First-principles data

r2SCAN + T-matrix and Boltzmann transport run on 3C-carborundum, Co_{Si} defect, 1E20 defects/cc, defect charge +1, free-carrier scattering off (remark: this method missed its lab check on dopants that give free carriers; the defect's scattering is probably a little low) finished: average rate of phonon scattering by defects at 2 THz from bond-stiffness changes alone = 0.048 ns⁻¹, average rate of phonon scattering by defects at 3 THz from bond-stiffness changes alone = 0.25 ns⁻¹, average rate of phonon scattering by defects at 4 THz from bond-stiffness changes alone = 0.84 ns⁻¹, average rate of phonon scattering by defects at 6 THz from bond-stiffness changes alone = 4.2 ns⁻¹, average rate of phonon scattering by defects at 8 THz from bond-stiffness changes alone = 21 ns⁻¹, average rate of phonon scattering by defects at 12 THz from bond-stiffness changes alone = 42 ns⁻¹